First-principles data

| Formula | Symmetry | Functional | net spin moment [μB per atom] |
|---|---|---|---|
| orthorhombic MgO5Ta2 | Cmcm, No. 63 | r2SCAN | 0.00 |